tetragonal FeIr2Al4 [#139] by PBEsol+DMFT => max. long-lived d moment (PM state) 0.268 Bohr magnetons, maximum instantaneous local moment of a d shell 1.649 Bohr magnetons, mass enhancement m*/m 1.267
CrCo4Al3 [P4/mmm] by PBEsol+DMFT => max. long-lived d moment (PM state) 1.917 Bohr magnetons, maximum instantaneous local moment of a d shell 2.683 Bohr magnetons
triclinic C14H8Fe2N6O4S4 [#2], pressure: 4 GPa by PBEsol+DMFT => max. long-lived d moment (PM state) 1.228 Bohr magnetons, maximum instantaneous local moment of a d shell 2.019 Bohr magnetons
monoclinic Ni2Fe [#10], under +3.6% shear between [010] and [001] by PBEsol+DMFT => max. long-lived d moment (PM state) 2.213 Bohr magnetons, maximum instantaneous local moment of a d shell 2.567 Bohr magnetons
cubic CrIr3 [#221], ε = +1.5% along [111], all other strain components zero by PBEsol+DMFT => max. long-lived d moment (PM state) 1.174 Bohr magnetons, maximum instantaneous local moment of a d shell 2.353 Bohr magnetons, mass enhancement m*/m 1.875
tetragonal Co2Pd2Mn [#107] by PBEsol+DMFT => max. long-lived d moment (PM state) 3.616 Bohr magnetons, maximum instantaneous local moment of a d shell 3.766 Bohr magnetons
hexagonal Zr3Ru3GeSi2 [#189] by PBEsol+DMFT => max. long-lived d moment (PM state) 0.124 Bohr magnetons, maximum instantaneous local moment of a d shell 1.489 Bohr magnetons, mass enhancement m*/m 1.086
Ni5InP [P4/mmm] by PBEsol+DMFT => max. long-lived d moment (PM state) 0.038 Bohr magnetons, maximum instantaneous local moment of a d shell 0.985 Bohr magnetons, mass enhancement m*/m 1.361
monoclinic Co3PtSe4S4 [#12] by PBEsol+DMFT => max. long-lived d moment (PM state) 0.128 Bohr magnetons, maximum instantaneous local moment of a d shell 1.354 Bohr magnetons, mass enhancement m*/m 1.142
rhombohedral Mn4Ir2Co [#166] by PBEsol+DMFT => max. long-lived d moment (PM state) 3.853 Bohr magnetons, maximum instantaneous local moment of a d shell 3.978 Bohr magnetons
CsNiBr3 [P63/mmc] by PBEsol+DMFT => max. long-lived d moment (PM state) 1.876 Bohr magnetons, maximum instantaneous local moment of a d shell 1.910 Bohr magnetons
tetragonal NiBiO4 [#109] by PBEsol+DMFT => max. long-lived d moment (PM state) 0.826 Bohr magnetons, maximum instantaneous local moment of a d shell 1.392 Bohr magnetons